Simulation summary

Task: estimate the LDA result for In2HgCu2S5 (space group Cm, no. 8).
Answer: calculated energy band gap 0.00 eV

Q: What does WC give for ordered RbLiS0.5Se0.5 (space group P4mm, no. 99)?
A: The calculated energy band gap is 2.61 eV.

Q: What does LAK give for MgHg5Se4Te2 (space group P3m1) (+2% biaxial strain in the (0001) plane)?
A: The calculated energy band gap is 0.00 eV.

Q: What does r2SCAN give for Ta4C3O (space group Pm-3m, no. 221)?
A: The calculated energy band gap is 0.00 eV.